[HSE06 + Boltzmann transport with a constant mean free path] Lu2Au2In (P4/mbm), r2SCAN structure (remark: the same calculation in r2SCAN missed its lab check; so anisotropic that a polycrystal's value can lie far from the mean): ordinary weak-field Hall coefficient at 295 K (negative if electron-like) (field along a) = 2.93 ×10⁻¹⁰ m³/C, ordinary weak-field Hall coefficient at 295 K (negative if electron-like) (field along c) = -5.15 ×10⁻¹⁰ m³/C, ordinary weak-field Hall coefficient at 295 K (negative if electron-like) (averaged over directions) = 0.235 ×10⁻¹⁰ m³/C
[HSE06-D3(BJ)//r2SCAN+rVV10 with a CCSD(T) cluster correction] otherwise hydrogen-covered silicon (110) surface, reaction In(CH3)3(g) → In(CH3)2* + CH3* (dissociative adsorption) at two bonded surface atoms (bare Si and bare Si), 1.25 nm² surface cell (remark: not checked against measurements): adsorption energy before reaction (negative if bound) = -0.83 eV, reaction energy (from the separated reactants to the product) = -3.30 eV
[r2SCAN+rVV10] tetragonal (P42/nmc) phase of ZrO2 doped with Ca on 3.12% of cation sites, with 1.56% of the O sites vacant for charge compensation, coherent with the (001) plane of the polar phase at 0% biaxial strain, in its own most stable orientation, one SQS supercell (Zr31CaO63) (remark: this method missed its lab check): energy relative to the polar Pca21 film = 21.0 meV per formula unit
[LAK] TiN(001)/a-Al2O3/TiN(001) sandwich structure, IF1 (remark: one small model of the interface; the same calculation in HSE06 failed its lab check): electron barrier from the Fermi level to the oxide's CBM = 0.28 eV
[PBEsol (partly with r2SCAN force constants) + T-matrix and Boltzmann transport] 4H-SiC (P63mc), Bi-on-Si substitution, polytype 4H, site Si_h, q = +1, N_def = 1E20 cm^-3, carrier scattering excluded (remark: the same calculation in r2SCAN missed its lab check on dopants that give free carriers; the defect's scattering is probably a little low; from a small supercell, whose images affect the defect strongly): mean phonon-defect scattering rate (2 THz) = 8.4 ns⁻¹, mean phonon-defect scattering rate (3 THz) = 370 ns⁻¹, mean phonon-defect scattering rate (4 THz) = 340 ns⁻¹, mean phonon-defect scattering rate (6 THz) = 69 ns⁻¹, mean phonon-defect scattering rate (8 THz) = 69 ns⁻¹, mean phonon-defect scattering rate (12 THz) = 70 ns⁻¹
[r2SCAN+rVV10] perovskite SrTiO3, (001) film at -0.5% biaxial strain, space group I4cm (remark: not checked against measurements): mean bond length of Sr = 2.735 Å, shortest bond of Sr = 2.624 Å, effective coordination number of Sr = 11.6, largest displacement of Sr from its ideal site = 0.04 Å, mean bond length of Ti = 1.947 Å, shortest bond of Ti = 1.905 Å
[DD-PBE0 on HSE06 geometries] zircon-type HfSiO4, vacant Hf site, charge +1, spin 1/2, about C1 symmetry, nucleus: Hf with 8 O at 2.09 to 2.28 Å, 4.56 Å from the atom with the most spin (remark: the state is in doubt): net spin on the atom (in its Voronoi cell) = 0.000 electrons
[transition-state theory on rev-vdW-DF2//r2SCAN+rVV10] disordered RuO2 layer on Ru(0001), with 3.8 OH per nm² (a model of ruthenium's native oxide), tricarbonyl(trimethylenemethane)ruthenium adsorbed on a full inhibitor layer of acetic acid (bound by AcOH + OH* → C2H3O2* + H2O; 3.8 per nm²), less one molecule per cell,, 1.57 nm² cell (remark: not checked against measurements; its electronic state is in doubt; one patch of a glass that a learned potential made; the reference layer relaxed to a lower form; with estimated vibrations): Arrhenius activation energy of molecular desorption (250 °C) = 0.50 eV, log10 of the rate constant of molecular desorption in s⁻¹ (150 °C) = 11.6, log10 of the rate constant of molecular desorption in s⁻¹ (250 °C) = 12.8
[scalar-relativistic MP2] an isolated pair of neutral Zr and Pb atoms, lowest electronic state found, relative to the separate atoms (remark: not checked against measurements; lacks spin-orbit coupling, which matters here): interaction energy (1.1 Å apart) = 188.7 eV, interaction energy (1.2 Å apart) = 125.8 eV, interaction energy (1.3 Å apart) = 84.86 eV, interaction energy (1.4 Å apart) = 57.54 eV, interaction energy (1.5 Å apart) = 38.87 eV, interaction energy (1.6 Å apart) = 25.82 eV
[r2SCAN-D4//ωB97X-D3(BJ)] gas-phase dissociation TaEtCl2 → TaEtCl + Cl (remark: not checked against measurements; a ground state's spin is unsure): bond dissociation energy at 0 K = 4.86 eV
[r2SCAN+rVV10] initially clean Cu(110) after adsorption of 1.4 I atoms per nm², 0.72 nm² surface cell: mean Bader charge (added I bonded to 4 Cu) = -0.34 e, mean I-Cu bond length (added I bonded to 4 Cu) = 2.788 Å
[r2SCAN] added Li atom in a-SiCN:H (H content 21 at.%), net charge 0, mean of per-cell minimum-energy sites (remark: not checked against measurements; the glass is a bond-switching model; the guest binds to a flaw of the glass in some cells; the glass settled further in some cells; charge or spin leaves the guest in some cells): solution energy (against bulk Li) = -1.22 eV, solution energy (against a free Li atom) = -2.80 eV
[r2SCAN] LiTaO3 (R3c), LiNbO3 structure, under uniaxial tensile stress along [0001]: true tensile stress (at 1% tensile strain) = 2.37 GPa, true tensile stress (at 2.5% tensile strain) = 5.95 GPa, true tensile stress (at 5% tensile strain) = 11.7 GPa, true tensile stress (at 7.5% tensile strain) = 17.1 GPa, true tensile stress (at 10% tensile strain) = 21.9 GPa, true tensile stress (at 12.5% tensile strain) = 26.0 GPa
[PBEsol on rescaled r2SCAN geometries] RuAl (Pm-3m), free-standing 0.78 nm thick (111) film, 9 atomic layers, both faces Al-terminated, with 6.5 O atoms/nm² adsorbed in an ordered layer on the top face, 300 K, current along [1-21] (remark: not checked against measurements): ballistic conductance per width = 5.48 G₀/nm, ballistic conductance per cross-sectional area = 0.549 ×10¹⁵ S/m², ratio to the bulk's ballistic conductance per area = 0.400, ratio to the bulk's conductivity (at the same constant relaxation time) = 0.216, ratio to the clean film's ballistic conductance (along the same crystal direction) = 1.03
[rev-vdW-DF2] elementary step CH3CHCH2* + * → CH3CHCH* + H* on NiSi2(111) with Si termination (remark: this method missed its lab check): activation barrier from the adsorbed reactant = 1.34 eV, energy of the transition state relative to the gas-phase reactant = 0.27 eV
[transition-state theory on optB88-vdW//r2SCAN+rVV10] clean (110) surface of tungsten, reaction [C2H5O]* + Hf(NEtMe)4 → NEtMe* + [C2H5O]Hf(NEtMe)3 (Hf(NEtMe)4 = tetrakis(ethylmethylamido)hafnium) at a full inhibitor layer of ethanol (bound by EtOH → C2H5O* + ½ H2; 6.7 per nm²), lateral cell area 1.48 nm², under 10 Pa of gas (remark: not checked against measurements; a structure isn't fully relaxed; an inhibitor lifts off the surface, over an unknown barrier; from a constrained structure, not a true saddle; with estimated vibrations): log10 of the rate constant of the reaction from the adsorbed state in s⁻¹ (250 °C) = -37.3
[PBEsol on r2SCAN+rVV10 geometries] short-circuited metal-ferroelectric-metal capacitor of P4mm BaTiO3(001) with SrO-terminated SrRuO3(001) as the metal, 9 cation planes thick, ending in TiO2, cubic perovskite SrRuO3 strained to fit the film, abrupt single-domain model, polarity named as it started (remark: not checked against measurements; the film is so thin that its interfaces distort its middle; the film lost most of its polarization as it relaxed): out-of-plane electric field in the film (negative if it opposes the polarization) = -0.5 MV/cm
[ωB97M-V//r2SCAN+rVV10] GaF3(s) (R-3c), etch reaction GaF3(s) + CH3OH(g) → GaF2(OCH3)(g) + HF(g) (remark: only r2SCAN+rVV10 has a lab check's verdict): overall reaction energy per atom removed = 2.96 eV
[DD-RSH-CAM] ZnInGaO4 (R3m), interstitial Ti (remark: a lower state may be missing; a less sure level; the guest may have taken a host atom's site; this method missed its lab check on levels): zero phonon line (hole capture at charge +3) = 3.25 eV, relaxation energy (hole capture at charge +3) = 1.34 eV, mean phonon energy (hole capture at charge +3) = 72 meV, lower bound on the Huang Rhys factor (hole capture at charge +3) = 18.7, classical barrier to nonradiative capture (hole capture at charge +3) = 0.68 eV, emission peak if radiative (hole capture at charge +3) = 1.91 eV
[ωB97M-V//ωB97X-D3(BJ)] dissociative electron attachment to gas-phase MoF3Cl yielding F⁻ and MoF2Cl (remark: not checked against measurements): thermochemical threshold energy at 0 K = 1.20 eV
[r2SCAN+rVV10] 5-atom Cu cluster on hydroxylated monoclinic HfO2(-111), with 2.3 terminal OH and 2.3 bridging OH per nm², most favorable stacked or standing-up configuration: shortest Cu-Cu distance within the cluster = 2.27 Å, shortest distance to a surface O atom = 1.97 Å, net Bader charge on the cluster = 0.24 e, net Hirshfeld spin moment on the cluster = 0.5 μB, adhesion energy against the free cluster frozen in this shape (positive if bound) = 4.45 eV
[optB88-vdW//rev-vdW-DF2] Ru(acac)(CO)2 adsorbed on Ru(10-15), acac: acetylacetonate (remark: the same calculation in rev-vdW-DF2 missed its lab check; some starts fell apart, so it may be short-lived): formation energy (against Ru(s), CH4(g), H2O(g) and H2(g)) = 4.96 eV
[r2SCAN+rVV10] amorphous SiO2, reaction Si-O + HBr → Si-Br + H-O of one molecule with one Si-O bond, at one 1.62 Å bond picked for a low product, with the attacked Si bonded to 4 O, and the leaving O to 2 Si at an angle of 143° to the bond (remark: this method missed its lab check on reaction energies; a learned potential made the glass): free energy of reaction (each gas at 1 bar, 25 °C) = 0.26 eV, free energy of reaction (each gas at 1 bar, 400 °C) = 0.82 eV, free energy of reaction (each gas at 1 bar, 900 °C) = 1.53 eV
[r2SCAN] Ga2O3 with an amorphous structure, Ga atom (neighbours O at 1.91, 1.91, 1.93 and 2.00 Å; nearest metal Ga at 2.92 Å; 1.89 Å from the defect) with the most spin in its sphere at an O vacancy (charge +1; the missing O was bonded to 3 Ga; nearest metals Ga at 1.7 Å, Ga at 1.9 Å, Ga at 2.4 Å, Ga at 3.3 Å and Ga at 3.6 Å) (remark: a learned potential made the glass; this form is never the stable one in HSE06): net s spin on the atom (in its PAW sphere) = 0.058 electrons, net p spin on the atom (in its PAW sphere) = 0.053 electrons, net d spin on the atom (in its PAW sphere) = 0.010 electrons